We ran r²SCAN on Sb3O4F (Cc) and found that its electron mass (at 11° from c) is 0.89 m_e, its electron mass (along b) is 1.6 m_e and its electron mass (at 11° from the normal to the bc plane) is 4.1 m_e.
We ran r2SCAN+rVV10 on C₅H₅N₅O₂ (No. 2) and found that its electron mass (at 4° from b) is 5.6 m_e, its electron mass (at 23° from a) is 14 m_e and its electron mass (at 5° from the normal to the ab plane) is 32 m_e.
When Na₃Ga(PO₄)₂ (No. 2) is calculated with r²SCAN, the electron mass (at 12° from [111]) is 0.50 m_e, the electron mass (at 20° from [10−1]) is 0.53 m_e and the electron mass (at 5° from [1−10]) is 0.54 m_e.
We ran r2SCAN+U+rVV10 on Mn(HSO₄)₂·H₂O (No. 14) and found that its electron mass (at 2° from c) is 0.54 m_e and its electron mass (across that direction) is 0.52 m_e.
When La₂MgZrO₆ (No. 148) is calculated with r²SCAN, the electron mass (in the ab plane) is 4.0 m_e and the electron mass (along c) is 2.5 m_e.
When NaCd₂ScF₈ (No. 65) is calculated with r²SCAN, the electron mass (along c) is 0.56 m_e, the electron mass (along b) is 0.62 m_e and the electron mass (along a) is 0.64 m_e.
When Cu₃VTe₃Se (No. 160) is calculated with r²SCAN, the electron mass (in the ab plane) is 2.2 m_e and the electron mass (along c) is 2.2 m_e.
We ran r2SCAN+rVV10 on PbScInBr₆ (No. 149) and found that its electron mass (in the ab plane) is 14 m_e and its electron mass (along c) is 2.5 m_e.
We ran r²SCAN on RbInMo₂O₈ (No. 62) and found that its electron mass (along b) is 1.5 m_e, its electron mass (along a) is 15 m_e and its electron mass (along c) is 30 m_e.
When BaSrSnSe4 (Ama2) is calculated with r2SCAN+rVV10, the electron mass (along c) is 0.46 m_e, the electron mass (along a) is 0.61 m_e and the electron mass (along b) is 0.74 m_e.
We ran r²SCAN on Li₂ZnN₂H₂ (No. 60) and found that its electron mass (along c) is 0.30 m_e, its electron mass (along a) is 0.33 m_e and its electron mass (along b) is 0.41 m_e.
When CeHO (No. 166) is calculated with r²SCAN, the electron mass (in the ab plane) is 4.5 m_e and the electron mass (along c) is 3.7 m_e.
When C₁₁H₈AgN₅O₃ (No. 2) is calculated with r2SCAN+rVV10, the electron mass (at 4° from [011]) is 2.1 m_e and the electron mass (at 5° from the normal to the bc plane) is 15 m_e.
When SrAgScSe₃ (No. 11) is calculated with r²SCAN, the electron mass (along b) is 0.42 m_e, the electron mass (at 6° from a) is 0.44 m_e and the electron mass (at 6° from the normal to the ab plane) is 2.5 m_e.
When Sr₂MgMoO₆ (No. 12) is calculated with r²SCAN, the electron mass (along b) is 1.1 m_e, the electron mass (at 2° from c) is 1.1 m_e and the electron mass (at 2° from the normal to the bc plane) is 2.1 m_e.
When serpentine Co₃Si₂O₅(OH)₄ (No. 157) is calculated with r2SCAN+U+rVV10, the electron mass (in the ab plane) is 0.46 m_e and the electron mass (along c) is 0.52 m_e.
We ran r2SCAN+U on MnNbO₃ (No. 2) and found that its electron mass (at 18° from a) is 1.6 m_e, its electron mass (at 11° from b) is 1.7 m_e and its electron mass (at 3° from the normal to the ab plane) is 6.2 m_e.
We ran r²SCAN on Ag₃Rh₂NpS₆ (No. 12) and found that its electron mass (at 5° from [101]) is 0.49 m_e, its electron mass (along b) is 0.68 m_e and its electron mass (along [10−1]) is 1.3 m_e.
When BaZnGeSe₄ (No. 40) is calculated with r2SCAN+rVV10, the electron mass (along a) is 0.41 m_e, the electron mass (along b) is 0.42 m_e and the electron mass (along c) is 0.46 m_e.
When BaAg₂TiSe₃S (No. 1) is calculated with r2SCAN+rVV10, the electron mass (at 21° from [011]) is 0.78 m_e, the electron mass (at 7° from [1−11]) is 2.2 m_e and the electron mass (at 25° from the normal to the bc plane) is 3.3 m_e.
When MnAlSi (No. 107) is calculated with r²SCAN, the electron mass (in the ab plane) is 1.5 m_e and the electron mass (along c) is 0.94 m_e.
We ran r2SCAN+rVV10 on YS2Br2 (P-1) and found that its electron mass (along a) is 3.7 m_e and its electron mass (at 3° from c) is 12 m_e.
We ran r2SCAN+U on SnMo(PO₄)₂ (No. 12) and found that its electron mass (along a) is 5.5 m_e and its electron mass (along b) is 13 m_e.
When MgGeS₃ (No. 12) is calculated with r2SCAN+rVV10, the electron mass (along b) is 0.17 m_e, the electron mass (at 7° from [101]) is 0.57 m_e and the electron mass (at 20° from [10−1]) is 3.3 m_e.